| Compound | Symmetry | System | Theory | Remark | Total magnetic moment per atom [μB per atom] |
|---|---|---|---|---|---|
| tetragonal Co4Ga3V | I4/mmm | - | DFT-PBEsol | - | 0.28 |
| Ni3Ta | - | film, in (0001) orientation,, about 13 Å thick, with Fe for the outermost Ni | DFT-HSE06 | - | 0.48 |
| Pt4In | - | (100) film, about 9 Å thick ({310} on the underlying cubic axes), with Ni for the outermost Pt | DFT-PBEsol | - | 0.11 |
| orthorhombic Co2Cr2Ni3Pt | Fmmm | - | DFT-PBEsol | doubtful | 0.28 |